Computed values

Ge1 Si1 (space group C2/c, #15); DFT-PBEsol; volume 21.4 A^3/atom
Ru3 Sb4 (space group C2/m, #12), uniaxial [010] strain of +1.5%; DFT-PBEsol; volume 19.6 A^3/atom